Computed values

We ran PBEsol on substitutional nitrogen at the oxygen site in a monoclinic HfO2(010) capacitor with two Mo(110) electrodes and 5.6 extra oxygen atoms per nm² (1.7 angstrom from the electrode's outer atomic plane at interface no. 1, bonding partners 2 Hf and 1 Mo, 9.4×10¹³ per square centimetre) (remark: one site in one model) and found that its Bader electrons gained by the electrode from the defect is -0.26 and its Bader effective charge of the N atom (negative = electrons gained) is -1.43 e.

We ran HSE06 on an O vacancy in a stack of amorphous HfO2 and amorphous SiO2 between TiN(001) electrodes with 1.7 more O per nm² (2.1 Å from the electrode's outer plane at interface 1 (with the amorphous HfO2), at a site bonded to 2 Hf + 1 Ti, 8.6×10¹³ per cm²) (remark: one site in one model; the defect moves or rebonds away from this site) and found that its Bader electrons gained by the electrode from the defect is 1.22.

When an O vacancy in a stack of monoclinic HfO2(010) between Pt(111) electrodes (2.1 Å from the electrode's outer plane at interface 2, at a site bonded to 3 Hf + 1 Pt, 9.4×10¹³ per cm²) is calculated with LAK (remark: one site in one model; run without spin), the Bader electrons gained by the electrode from the defect is 0.90.

We ran LAK on interstitial O in a stack of amorphous SiO2 between Mo(110) electrodes with 1.8 more O per nm² (7.3 Å from the electrode's outer plane at interface 1, in the amorphous SiO2, 8.9×10¹³ per cm²) (remark: one site in one model; includes another atom's leaving its site; only metastable here; a level is partly filled, so the charge isn't a whole one) and found that its Bader electrons gained by the electrode from the defect is -0.54 and its Bader effective charge of the O atom (negative = electrons gained) is -1.18 e.

We ran LAK on Al on Zr's site in a stack of orthorhombic Hf0.5Zr0.5O2 between TiN(111) electrodes (2.8 Å from the electrode's outer plane at interface 1, at a site bonded to 6 O, 6.3×10¹³ per cm²) (remark: one site in one model) and found that its Bader electrons gained by the electrode from the defect is -0.28 and its Bader effective charge of the Al atom (negative = electrons gained) is 1.51 e.

When C_O in a stack of (001)-oriented m-HfO2 between (001)-oriented TaC electrodes (1.3 angstrom from the electrode's outer atomic plane at interface no. 1, bonding partners 2 Hf and 1 Ta, 7.5×10¹³ per square centimetre) is calculated with r2SCAN (remark: one site in one model; the defect moves or rebonds away from this site), the Bader electrons gained by the electrode from the defect is -0.13, the length of the C atom's shortest bond, to C is 1.39 Å and the Bader effective charge of the C atom (negative = electrons gained) is -1.18 e.

When Si_Hf in the Ti3AlC(001)/a-HfO2/Ti3AlC(001) stack (3.2 Å from the electrode's outer plane at interface 1, in the amorphous HfO2, at a site bonded to 1 Al + 5 O, 7.2×10¹³ per cm²) is calculated with r2SCAN (remark: one site in one model), the Bader electrons gained by the electrode from the defect is -0.19, the shortest interatomic distance from the Si atom to a bonded neighbor, O is 1.61 angstrom and the Bader effective charge of the Si atom (negative = electrons gained) is 3.31 e.

We ran LAK on an O vacancy in a stack of amorphous ZrO2 between TiN(001) electrodes with 5.2 more O per nm² (2.0 Å from the electrode's outer plane at interface 2, at a site bonded to 1 Ti + 2 Zr, 8.6×10¹³ per cm²) (remark: one site in one model; the defect moves or rebonds away from this site; includes another atom's leaving its site) and found that its Bader electrons gained by the electrode from the defect is 1.02.

We ran LAK on Si on Hf's site in a stack of amorphous HfO2 between TaN(001) electrodes with 4.8 more O per nm² (3.0 Å from the electrode's outer plane at interface 1, at a site bonded to 1 N + 6 O, 8.0×10¹³ per cm²) (remark: one site in one model) and found that its Bader electrons gained by the electrode from the defect is -0.07 and its Bader effective charge of the Si atom (negative = electrons gained) is 3.34 e.

We ran r2SCAN on interstitial-type O defect in an electrode/dielectric/electrode stack of W(110) and amorphous HfO2 (interface 1, 1.2 Å from the electrode's surface plane, 8.8×10¹³ /cm²) (remark: one site in one model) and found that its Bader electrons gained by the electrode from the defect is -1.08, its shortest interatomic distance from the O atom to a bonded neighbor, W is 2.03 angstrom and its Bader effective charge of the O atom (negative = electrons gained) is -1.26 e.

When a V_O in a TaN(001)-electrode stack of amorphous Al2O3 (2.1 angstrom from the electrode's outer atomic plane at interface no. 2, bonding partners 3 Al and 1 Ta, 8.0×10¹³ per square centimetre) is calculated with HSE06 (remark: one site in one model; the defect moves or rebonds away from this site), the Bader electrons gained by the electrode from the defect is 1.28.

When the F_O substitution in the TiN(001)/amorphous Ta2O5/TiN(001) sandwich containing 5.2 extra O per nm² (2.0 angstrom from the electrode's outer atomic plane at interface no. 1, bonding partners 1 Ta and 1 Ti, 8.6×10¹³ per square centimetre) is calculated with PBEsol (remark: one site in one model), the Bader electrons gained by the electrode from the defect is 0.31 and the Bader effective charge of the F atom (negative = electrons gained) is -0.73 e.

We ran LAK on a V_O in a TiN(001)-electrode stack of amorphous HfO2 (within the amorphous HfO2 layer, d = 4.3 Å from the electrode's outermost plane, interface 2, 3 Hf neighbours, 8.6×10¹³ cm^-2) (remark: one site in one model) and found that its Bader electrons gained by the electrode from the defect is 0.01.

When La in place of Si in the a-SiO2 stack between Ru(0001) electrodes, with an added 1.1 O/nm² (2.8 Å from the electrode's outer plane at interface 1, at a site bonded to 4 O, 10.5×10¹³ per cm²) is calculated with LAK (remark: one site in one model; includes another atom's leaving its site), the Bader electrons gained by the electrode from the defect is -0.31 and the Bader effective charge of the La atom (negative = electrons gained) is 2.14 e.

When interstitial-type N defect in an electrode/dielectric/electrode stack of Mo(110) and amorphous Al2O3 (interface 1, 1.3 Å from the electrode's surface plane, 8.9×10¹³ /cm²) is calculated with HSE06 (remark: one site in one model), the Bader electrons gained by the electrode from the defect is -1.03 and the Bader effective charge of the N atom (negative = electrons gained) is -1.96 e.

When the H_O substitution in the TiN(001)/amorphous Al2O3/TiN(001) sandwich containing 5.2 extra O per nm² (1.8 angstrom from the electrode's outer atomic plane at interface no. 1, bonding partners 2 Al and 1 Ti, 8.6×10¹³ per square centimetre) is calculated with r2SCAN (remark: one site in one model), the Bader electrons gained by the electrode from the defect is 0.42, the shortest interatomic distance from the H atom to a bonded neighbor, Al is 1.68 angstrom and the Bader effective charge of the H atom (negative = electrons gained) is -0.74 e.